First-principles data

compound & symmetry & case & method & maximum host-atom displacement Δr$_{max}$ [Å] \\
\hline
SrVZnF6 & P312 & neutral F vacancy, 27-atom cell & r²SCAN & 1.001 \\